Computed values

Formula, Symmetry, Case, Functional, Remark, Result
TiNbGe(10-10) slab, "P-62m, No. 189", d_slab = 11.9 Å, r2SCAN meta-GGA, -, density of states within about 0.2 eV of the Fermi level 0.759 states/eV per atom
PtPd3(11-20) slab, "P-6m2, No. 187", d_slab = 8.2 Å, rVV10, doubtful, density of states within about 0.2 eV of the Fermi level 2.221 states/eV per atom
YPtAg, Cmcm, "(010) surface, 4.8 Å film", HSE06 hybrid DFT, -, density of states within about 0.2 eV of the Fermi level 0.380 states/eV per atom
LuFe2Si2(100) slab, "I4/mmm, No. 139", d_slab = 7.7 Å, DFT (PBEsol), -, density of states within about 0.2 eV of the Fermi level 0.907 states/eV per atom; spin polarisation near the Fermi level -40.47 %; largest spin moment on one atom 1.677 μB
Fe3RhCo2(110) slab, "P4/mmm, No. 123", d_slab = 4.0 Å, r2SCAN meta-GGA, -, density of states within about 0.2 eV of the Fermi level 0.542 states/eV per atom; spin polarisation near the Fermi level -62.49 %; largest spin moment on one atom 3.185 μB
TiNiSi, P-62m, -, BEEF-vdW, -, density of states within about 0.2 eV of the Fermi level 0.657 states/eV per atom
CoPd4Al5, "P4/mmm, No. 123", -, HSE12s, -, density of states within about 0.2 eV of the Fermi level 0.225 states/eV per atom; spin polarisation near the Fermi level 1.87 %; largest spin moment on one atom 1.705 μB
Sr2AgZn(110) slab, "P4/mmm, No. 123", d_slab = 5.4 Å, HSE12, -, density of states within about 0.2 eV of the Fermi level 0.781 states/eV per atom
CuZnBi(110) slab, "F-43m, No. 216", d_slab = 4.4 Å, BEEF-vdW, doubtful, density of states within about 0.2 eV of the Fermi level 0.260 states/eV per atom
Fe4Pd3Ni(010) slab, "C2/m, No. 12", d_slab = 4.1 Å, r2SCAN meta-GGA, -, density of states within about 0.2 eV of the Fermi level 0.650 states/eV per atom; spin polarisation near the Fermi level -52.54 %; largest spin moment on one atom 3.317 μB
TaGeSb(100) slab, "P4/nmm, No. 129", d_slab = 9.3 Å, r2SCAN meta-GGA, -, density of states within about 0.2 eV of the Fermi level 0.561 states/eV per atom
TiNi2Si6, P-3m1, -, DFT (PBEsol), -, density of states within about 0.2 eV of the Fermi level 0.399 states/eV per atom; shear modulus (Hill average) 70.79 GPa; Young's modulus (Hill average) 183.0 GPa; elastic constant C11 233.6 GPa; elastic constant C12 126.3 GPa; elastic constant C13 80.95 GPa